First-principles data

| Crystal | System | Functional | Remark | Base-10 logarithm of the forward reaction rate constant in s⁻¹ at 200 °C | Base-10 logarithm of the forward reaction rate constant in s⁻¹ at 300 °C | Base-10 logarithm of the forward reaction rate constant in s⁻¹ at 400 °C | log10 of the reaction probability per incident gas molecule at 300 °C |
|---|---|---|---|---|---|---|---|
| Ir(acac)3(ads) → Ir(CH₃C(O)CC(CH₃)O)(acac)2(ads) + H(ads) on Al-precovered Ir(211) (4.4 Al/nm²) | 1.82 nm² cell, acac: acetylacetonate | harmonic transition-state theory on r2SCAN+rVV10//rev-vdW-DF2 | the same calculation in rev-vdW-DF2 missed its lab check on clean surfaces' barriers; may be too fast, as any rise to the separated fragments isn't counted | 11.9 | 12.3 | 12.6 | 0.0 |